DFT results

fcc-Cu(111)/rs-TaN(001)/fcc-Cu(111) with a 4-atomic-layer TaN film, listed from the bottom up, matched at 5:3:5 surface cells, strained by up to 2.8%, each crystal's close-packed rows turned from the last one's by 14° then 14°, the two leads aligned
functional: RPBE
remark: the same calculation in r2SCAN missed its lab check; an idealized interface
work of adhesion (between the TaN and the upper Cu): 1.22 J/m²